Simulation summary

r2SCAN on HSE06 geometries predicts that Mn on Sn's site in rutile SnO2 (space group P42/mnm) (charge -1, spin 2, about C2h symmetry, nucleus: Sn with 6 O at 2.01 to 2.09 Å, 3.16 Å from the atom with the most spin, mean of 2 alike) (remark: the isotropic part lacks core polarization) has a Fermi contact term of the ¹¹⁹Sn hyperfine interaction of -61.2 MHz and an anisotropic part (A∥ − a)/2 of the ¹¹⁹Sn hyperfine interaction of -1.46 MHz.